[r2SCAN meta-GGA] cubic AgCr2Se4 (No. 227), for T = 600 K: median MFP of heat-carrying phonons = 42 nm, median phonon group velocity (heat-carrying modes) = 1.7 km s⁻¹, median τ of heat-carrying phonons = 13 ps
[r2SCAN meta-GGA] triclinic Sm3(BO3)S3 (No. 2), for T = 600 K: median MFP of heat-carrying phonons = 22 nm, median phonon group velocity (heat-carrying modes) = 2.7 km s⁻¹, median τ of heat-carrying phonons = 6.9 ps
[r2SCAN+rVV10] tetragonal Ba2TeF2 (No. 139), for T = 300 K: median MFP of heat-carrying phonons = 20 nm, median phonon group velocity (heat-carrying modes) = 1.8 km s⁻¹, median τ of heat-carrying phonons = 11 ps
[r2SCAN+U] SrMn3(P2O7)2 (P21/c), at 600 K: median MFP of heat-carrying phonons = 9.4 nm, median phonon group velocity (heat-carrying modes) = 3.0 km s⁻¹, median τ of heat-carrying phonons = 2.8 ps
[r2SCAN meta-GGA] InIrO4 (P2/c), at 600 K: median MFP of heat-carrying phonons = 23 nm, median phonon group velocity (heat-carrying modes) = 2.8 km s⁻¹, median τ of heat-carrying phonons = 7.3 ps
[r2SCAN+U] monoclinic BaNi3FeO8 (No. 12), for T = 300 K: median MFP of heat-carrying phonons = 26 nm, median phonon group velocity (heat-carrying modes) = 3.8 km s⁻¹, median τ of heat-carrying phonons = 6.4 ps
[r2SCAN meta-GGA] NaGeNbO5 (P21/c), at 600 K: median MFP of heat-carrying phonons = 4.7 nm, median phonon group velocity (heat-carrying modes) = 2.7 km s⁻¹, median τ of heat-carrying phonons = 1.6 ps
[r2SCAN meta-GGA] monoclinic BiGaCr2S6 (No. 11), for T = 600 K: median MFP of heat-carrying phonons = 15 nm, median phonon group velocity (heat-carrying modes) = 2.0 km s⁻¹, median τ of heat-carrying phonons = 6.6 ps
[r2SCAN+rVV10] orthorhombic K2AgP (No. 63), for T = 300 K: median MFP of heat-carrying phonons = 12 nm, median phonon group velocity (heat-carrying modes) = 1.9 km s⁻¹, median τ of heat-carrying phonons = 6.1 ps
[r2SCAN meta-GGA] orthorhombic CdAsP (No. 24), for T = 600 K: median MFP of heat-carrying phonons = 32 nm, median phonon group velocity (heat-carrying modes) = 2.0 km s⁻¹, median τ of heat-carrying phonons = 16 ps
[r2SCAN+rVV10] trigonal Ca2GeBr6 (No. 162), for T = 300 K: median MFP of heat-carrying phonons = 13 nm, median phonon group velocity (heat-carrying modes) = 1.7 km s⁻¹, median τ of heat-carrying phonons = 7.4 ps
[r2SCAN+rVV10] B2 barium telluride, for T = 300 K: median MFP of heat-carrying phonons = 7.2 nm, median phonon group velocity (heat-carrying modes) = 2.1 km s⁻¹, median τ of heat-carrying phonons = 3.9 ps
[r2SCAN meta-GGA] Zn2Sn3O8 (P63mc), at 600 K: median MFP of heat-carrying phonons = 27 nm, median phonon group velocity (heat-carrying modes) = 3.0 km s⁻¹, median τ of heat-carrying phonons = 7.2 ps
[r2SCAN+rVV10] MgCdTe2 (R3m), at 300 K: median MFP of heat-carrying phonons = 96 nm, median phonon group velocity (heat-carrying modes) = 1.7 km s⁻¹, median τ of heat-carrying phonons = 52 ps
[r2SCAN meta-GGA] chondrodite (Mg5Si2O8F2), for T = 300 K: median MFP of heat-carrying phonons = 37 nm, median phonon group velocity (heat-carrying modes) = 4.5 km s⁻¹, median τ of heat-carrying phonons = 7.9 ps
[r2SCAN meta-GGA] tetragonal ScGeSbO6 (No. 102), for T = 300 K: median MFP of heat-carrying phonons = 70 nm, median phonon group velocity (heat-carrying modes) = 4.2 km s⁻¹, median τ of heat-carrying phonons = 14 ps